Computed values

| compound | system | functional | remark | ΔE_sub of Mn relative to the most stable Mn state there [eV] | E(Mn_Rh + V_Rh pair) − E(most stable Mn state there) [eV] | relative energy of the Mn interstitial or interstitialcy, referenced to the most stable Mn state there [eV] |
|---|---|---|---|---|---|---|
| interphase-boundary diffusion of Mn along coincidence-matched Rh(111)/Al-terminated α-Al2O3(0001) | periodic interface cell with 3:1 surface cells, 30° between the lattices, Al2O3 strain -2.2% × -2.2% | DFT (r2SCAN) | this method missed its lab check; an idealized interface; the cell's two interfaces act on each other across the thin layer | 0.00 | 1.02 | 1.35 |